Calculated properties

We ran LAK on r2SCAN geometries on an O atom (bonded to 1 In and 2 Ga; 3.20 Å from the defect) at an O vacancy (charge 0; the missing O was bonded to 1 In and 3 Zn; nearest metals Zn at 1.6 Å, Zn at 1.8 Å, In at 1.9 Å, Zn at 2.5 Å and Ga at 3.3 Å) in amorphous InGaZnO4 (a-InGaZnO4) (remark: such values missed their lab check; a learned potential made the glass) and found that its quadrupole coupling C_Q of ¹⁷O is 4.05 MHz.